r2SCAN gives CoScTe (F4̄3m) (at 600 K) a lattice thermal conductivity κL of 7.2 W/m-K, a lattice thermal conductivity κl in the absence of isotopic disorder of 7.3 W/m-K, a lattice thermal conductivity at a crystallite size of 100 nm of 5.5 W/m-K, a lattice component of thermal diffusivity of 3.2 mm²/s, a volumetric heat capacity at constant volume of 2.24 MJ/(m³ K) and a heat-capacity-weighted phonon–phonon linewidth in per cent of frequency of 1.0.
r2SCAN predicts that Sr₂Te₃O₈ (C2/c) has a vibrational frequency with the highest IR intensity of 561 cm-1, an intensity of the strongest IR band of 1142 km/mol, a total infrared intensity of 6828 km/mol and a frequency of the highest polar LO mode of 789 cm-1.
r2SCAN+rVV10 gives Rb2ZnGeSe4 (I-42m) (at 600 K) a median mean free path of heat-carrying phonons of 5.7 nm, a median vg (heat carriers) of 1.7 km/s and a median lifetime of the phonons responsible for heat conduction of 3.4 ps.
r2SCAN predicts that AuAlS₂ (R3̄m) has a √⟨u_c²⟩ of Au at 298 K of 0.072 angstrom, a square root of the mean-square displacement (MSD) of Au along an axis normal to c at 298 K of 0.142 angstrom, a √⟨u_c²⟩ of Al at 298 K of 0.090 angstrom, a square root of the mean-square displacement (MSD) of Al along an axis normal to c at 298 K of 0.086 angstrom, a √⟨u_c²⟩ of S at 298 K of 0.070 angstrom and a square root of the mean-square displacement (MSD) of S along an axis normal to c at 298 K of 0.087 angstrom.
HSE06 + SOC gives electron carriers in BaCl₂·2H₂O (P2₁/c) a thermoelectric power at room temperature and a carrier density of 1e+18 cm⁻³ of -378 μV K⁻¹, a thermoelectric power at room temperature and a carrier density of 1e+19 cm⁻³ of -190 μV K⁻¹ and a thermoelectric power at room temperature and a carrier density of 1e+20 cm⁻³ of -55 μV K⁻¹.
r2SCAN and r2SCAN+rVV10 predicts that AgZnGaTe₃ (Cm) has a high-frequency relative permittivity of 9.46, a vibrational part of the static dielectric constant of 2.30, a n of 3.08, a double refraction of 0.030, a below-bandgap Fresnel reflectance of 0.259 and an optical polarizability of 31.2 Å³ per formula unit.
r2SCAN+rVV10 gives Ag₂ZnSnTeS₃ (Cm) (remark: without LO-TO splitting) a highest phonon wavenumber at q = 0 (without LO–TO splitting) of 335 cm-1.
r2SCAN+rVV10 gives barium orthothiosilicate (P2₁/m) (at 600 K) a lattice thermal conductivity along the a axis of 0.63 W/m-K, a κ_lat (b axis) of 0.77 W/m-K and a c-axis lattice thermal conductivity of 0.77 W/m-K.
HSE06 + SOC predicts that hole carriers in Y₃BiO₆ (R3̄) has a thermoelectric power at room temperature and a carrier density of 1e+18 cm⁻³ of 690 μV K⁻¹, a thermoelectric power at room temperature and a carrier density of 1e+19 cm⁻³ of 491 μV K⁻¹, a thermoelectric power at room temperature and a carrier density of 1e+20 cm⁻³ of 293 μV K⁻¹ and a thermoelectric power at room temperature and a carrier density of 1e+21 cm⁻³ of 96 μV K⁻¹.
r2SCAN predicts that Nd(HF)(BF₄)₂F (P2₁/m) (remark: without LO-TO splitting) has a highest phonon wavenumber at q = 0 (without LO–TO splitting) of 3285 cm-1.
r2SCAN + SOC gives electron carriers in chalcopyrite zinc tin nitride (remark: The undoped crystal's own electrons and holes change the coefficient by 10 μV/K or more up to 10¹⁸ per cm³ at 600 K and up to 10¹⁸ at 900 K, and the second set's often at heavier doping and lower temperature too. Those values hang on the gap, and on giving electrons and holes the same relaxation time. r2SCAN usually makes a gap too narrow. HSE06 gives these bands a gap of 1.18 eV) a maximum PF/τ at 900 K with a Seebeck coefficient of at least 100 μV/K in magnitude of 4.8 ×10¹⁰ W/(m K² s).
HSE06 + SOC predicts that holes in SrAgAs (P63/mmc) has a maximum PF/τ at room temperature with a Seebeck coefficient of at least 100 μV/K in magnitude of 3.2 ×10¹⁰ W/(m K² s).